First-principles data

formula	symmetry	functional	result
AgBiGe2S6	C2/c	DFT (r2SCAN)	4d orbital population per Ag atom (occupied states) 9.8; centroid of the occupied Ag 4d PDOS (E_VBM = 0) -2.94 eV; 6s orbital population per Bi atom (occupied states) 2.0; centroid of the occupied Bi 6s PDOS (E_VBM = 0) -10.33 eV; 6p orbital population per Bi atom (occupied states) 2.1; 4s orbital population per Ge atom (occupied states) 1.2
La4Ru2Zn3	C2/m	DFT (r2SCAN)	3d orbital population per Zn atom (occupied states) 9.9; centre of gravity of the occupied Zn 3d states with respect to the Fermi energy -7.18 eV
V2Rh5Pt	Amm2	DFT (r2SCAN)	3d orbital population per V atom (occupied states) 3.8; centre of gravity of the occupied V 3d states with respect to the Fermi energy -2.35 eV; 4d orbital population per Rh atom (occupied states) 8.2; centre of gravity of the occupied Rh 4d states with respect to the Fermi energy -3.24 eV; 5d orbital population per Pt atom (occupied states) 8.8; centre of gravity of the occupied Pt 5d states with respect to the Fermi energy -4.42 eV
Sr2RhIr3Ga4	P-4m2	DFT (r2SCAN)	4p orbital population per Ga atom (occupied states) 2.1; centre of gravity of the occupied Ga 4p states with respect to the Fermi energy -3.19 eV
orthorhombic AlZn5Ag2	Pbam	DFT (r2SCAN)	4d orbital population per Ag atom (occupied states) 9.8; centre of gravity of the occupied Ag 4d states with respect to the Fermi energy -5.84 eV; 3d orbital population per Zn atom (occupied states) 10; centre of gravity of the occupied Zn 3d states with respect to the Fermi energy -8.01 eV; 3p orbital population per Al atom (occupied states) 3.3; centre of gravity of the occupied Al 3p states with respect to the Fermi energy -4.04 eV
trigonal UNaRbBr6	P-31c	r2SCAN+U	4p orbital population per Rb atom (occupied states) 6.0; centroid of the occupied Rb 4p PDOS (E_VBM = 0) -9.69 eV; 6d orbital population per U atom (occupied states) 2.2; 5f orbital population per U atom (occupied states) 2.8; centroid of the occupied U 5f PDOS (E_VBM = 0) -0.64 eV; 4p orbital population per Br atom (occupied states) 5.4
orthorhombic C3H4BrN3O3Pb	Pna21	r2SCAN+rVV10	6s orbital population per Pb atom (occupied states) 1.9; centroid of the occupied Pb 6s PDOS (E_VBM = 0) -5.44 eV; 6p orbital population per Pb atom (occupied states) 1.0; centroid of the occupied Pb 6p PDOS (E_VBM = 0) -2.99 eV; 2p orbital population per C atom (occupied states) 2.1; centroid of the occupied C 2p PDOS (E_VBM = 0) -5.98 eV
orthorhombic InPd2Y2	Immm	DFT (r2SCAN)	5p orbital population per In atom (occupied states) 2.5; centre of gravity of the occupied In 5p states with respect to the Fermi energy -2.25 eV
rhombohedral In2MgN2	R-3m	DFT (r2SCAN)	5s orbital population per In atom (occupied states) 0.9; centroid of the occupied In 5s PDOS (E_VBM = 0) -5.29 eV; 5p orbital population per In atom (occupied states) 1.2; centroid of the occupied In 5p PDOS (E_VBM = 0) -2.95 eV; 2p orbital population per N atom (occupied states) 4.4; centroid of the occupied N 2p PDOS (E_VBM = 0) -2.47 eV
monoclinic HgPbTl2O2	P21/m	r2SCAN+rVV10	6s orbital population per Tl atom (occupied states) 1.6; centroid of the occupied Tl 6s PDOS (E_VBM = 0) -4.63 eV; 6p orbital population per Tl atom (occupied states) 1.1; centroid of the occupied Tl 6p PDOS (E_VBM = 0) -3.32 eV; 6s orbital population per Pb atom (occupied states) 1.7; centroid of the occupied Pb 6s PDOS (E_VBM = 0) -6.45 eV
monoclinic Pb2AgSrCl8	P2/m	r2SCAN+rVV10	4d orbital population per Ag atom (occupied states) 9.6; centre of gravity of the occupied Ag 4d states with respect to the Fermi energy -2.74 eV; 6s orbital population per Pb atom (occupied states) 1.9; centre of gravity of the occupied Pb 6s states with respect to the Fermi energy -6.16 eV; 6p orbital population per Pb atom (occupied states) 1.3; 3p orbital population per Cl atom (occupied states) 5.5
orthorhombic Cu4TlF7	Immm	r2SCAN+U	2p orbital population per F atom (occupied states) 5.7; centre of gravity of the occupied F 2p states with respect to the Fermi energy -5.74 eV
tetragonal NiKRb2F6	I4/mmm	r2SCAN+U	2p orbital population per F atom (occupied states) 5.7; centroid of the occupied F 2p PDOS (E_VBM = 0) -2.53 eV
C14H8Cl2F4Hg2O2	Cc	r2SCAN+rVV10	2p orbital population per O atom (occupied states) 4.4; centroid of the occupied O 2p PDOS (E_VBM = 0) -3.37 eV; 3p orbital population per Cl atom (occupied states) 5.6; centroid of the occupied Cl 3p PDOS (E_VBM = 0) -1.98 eV; 2p orbital population per F atom (occupied states) 5.2; centroid of the occupied F 2p PDOS (E_VBM = 0) -5.90 eV
orthorhombic NaK2I3	Immm	r2SCAN+rVV10	3p orbital population per K atom (occupied states) 6.0; centroid of the occupied K 3p PDOS (E_VBM = 0) -12.34 eV; 5p orbital population per I atom (occupied states) 5.7; centroid of the occupied I 5p PDOS (E_VBM = 0) -0.74 eV
monoclinic C9H13NO6	P21	r2SCAN+rVV10	2p orbital population per C atom (occupied states) 2.5; centroid of the occupied C 2p PDOS (E_VBM = 0) -4.84 eV; 1s orbital population per H atom (occupied states) 0.7; centroid of the occupied H 1s PDOS (E_VBM = 0) -4.99 eV; 2p orbital population per O atom (occupied states) 4.6; centroid of the occupied O 2p PDOS (E_VBM = 0) -3.46 eV
monoclinic RuBi2O5	P21/c	DFT (r2SCAN)	2p orbital population per O atom (occupied states) 4.9; centroid of the occupied O 2p PDOS (E_VBM = 0) -4.31 eV
rhombohedral Rh3Ca2Si	R-3m	DFT (r2SCAN)	4d orbital population per Rh atom (occupied states) 8.6; centre of gravity of the occupied Rh 4d states with respect to the Fermi energy -2.25 eV; 3p orbital population per Si atom (occupied states) 3.0; centre of gravity of the occupied Si 3p states with respect to the Fermi energy -3.55 eV
orthorhombic MnGd2SbO7	Imma	r2SCAN+U	5s orbital population per Sb atom (occupied states) 0.7; centroid of the occupied Sb 5s PDOS (E_VBM = 0) -9.30 eV; 5p orbital population per Sb atom (occupied states) 1.1; centroid of the occupied Sb 5p PDOS (E_VBM = 0) -6.11 eV; 2p orbital population per O atom (occupied states) 5.0; centroid of the occupied O 2p PDOS (E_VBM = 0) -3.81 eV
hexagonal Au2Pd3Ac	P6/mmm	DFT (r2SCAN)	5d orbital population per Au atom (occupied states) 9.6; centre of gravity of the occupied Au 5d states with respect to the Fermi energy -4.65 eV
tetragonal AuPt4La2Ge3	P-4m2	DFT (r2SCAN)	5d orbital population per La atom (occupied states) 2.0; centre of gravity of the occupied La 5d states with respect to the Fermi energy -2.91 eV; 4f orbital population per La atom (occupied states) 0.2; centre of gravity of the occupied La 4f states with respect to the Fermi energy -2.19 eV; 5d orbital population per Pt atom (occupied states) 9.0; centre of gravity of the occupied Pt 5d states with respect to the Fermi energy -3.64 eV
B2 HgMg	-	DFT (r2SCAN)	5d orbital population per Hg atom (occupied states) 9.9; centre of gravity of the occupied Hg 5d states with respect to the Fermi energy -8.02 eV
monoclinic Sr3Ba2Sb4	P21/c	r2SCAN+rVV10	5p orbital population per Ba atom (occupied states) 6.0; centroid of the occupied Ba 5p PDOS (E_VBM = 0) -13.53 eV; 5s orbital population per Sb atom (occupied states) 1.8; centroid of the occupied Sb 5s PDOS (E_VBM = 0) -8.29 eV; 5p orbital population per Sb atom (occupied states) 4.7; centroid of the occupied Sb 5p PDOS (E_VBM = 0) -1.45 eV
monoclinic Na3VCO7P	P21/m	r2SCAN+U	2p orbital population per O atom (occupied states) 5.0; centroid of the occupied O 2p PDOS (E_VBM = 0) -5.61 eV